Calculated properties

Compound, Space group, System, Method, Remark, Initial-state Hf 4f core-level binding energy shift relative to the pristine crystal for an atom 3.0 Å from the defect center [eV], "Hf 4f binding energy shift from the defect-free crystal in the initial-state approximation, for one atom 3.3 Å from the defect centre (lower value of 2 site types at this distance) [eV]", Initial-state Hf 4f core-level binding energy shift relative to the pristine crystal for an atom 3.3 Å from the defect center (higher value of 2 inequivalent site types at that distance) [eV], Initial-state Hf 4f core-level binding energy shift relative to the pristine crystal for an atom 3.5 Å from the defect center [eV], Initial-state Hf 4f core-level binding energy shift relative to the pristine crystal for an atom 3.6 Å from the defect center [eV], Initial-state Hf 4f core-level binding energy shift relative to the pristine crystal for an atom 3.7 Å from the defect center [eV]
monoclinic HfO2, P21/c, "Be on Hf's site, charge -2", r2SCAN, "such values missed their lab check, which had only other elements; the frozen core may make Hf's shifts 10 to 20% too large", -0.33, -0.44, -0.38, -0.33, -0.54, -0.56